Computed values

| Compound | Symmetry | Theory | Density of states within about 0.4 eV of the Fermi level [states/eV per atom] | Energy of mixing from Sr4Pd2Au and Ba4Pd2Au in the R-3m structure [meV/atom] |
|---|---|---|---|---|
| Ba2Sr2Pd2Au | #160 | DFT (PBEsol) | 0.608 | 23.30 |